{"compound": "the reaction CHCCCH2CHC* → CCHCH2CC* + CH* on Ir(111)", "method": "harmonic transition-state theory on rev-vdW-DF2", "remark": "this method missed its lab check on barriers", "decadic logarithm of the forward rate coefficient in s⁻¹ at 200 °C": 0.6, "decadic logarithm of the forward rate coefficient in s⁻¹ at 300 °C": 2.8, "decadic logarithm of the forward rate coefficient in s⁻¹ at 400 °C": 4.4, "log10 of the reverse rate coefficient in s⁻¹ per surface site at 300 °C, for unit coverages of the reacting species": 0.9}